Simulation summary

solid Mg2(dmamp)2(acac)2, molecular solid, P$\bar{1}$, 1 f.u. per primitive cell by rev-vdW-DF2 => shortest intermolecular Mg-C contact 3.96 Å